Calculated properties

crystal	symmetry	measured	theory	elastic constant C33 [GPa]	elastic constant C44 [GPa]	elastic constant C66 [GPa]
Fe3Si	Fm-3m	C44 135 GPa (single crystal, 293 K, ultrasonic)	r²SCAN+D3	200	141	141